[Ga(N2H5)(OH)(H2O)4]3+ cation in aqueous media, octahedral, singlet, ligand bound by 1 amine N, protonated at amine N; ligand, in any protonation state: hydrazine by ωB97M-V/SMD//B3LYP-D4 with no outer waters → WBI(Ga–N_amine) 0.35, bond order between gallium and coordinated OH⁻ from Wiberg analysis 0.63, minimum gallium–water Wiberg bond index 0.37, largest Wiberg index between gallium and any aqua ligand 0.39